Computed values

BaInSr, slab model of the (110) surface, about 14 Å thick
functional: PBEsol
density of states N(E) averaged over approximately EF ± 0.2 eV: 1.410 states/eV per atom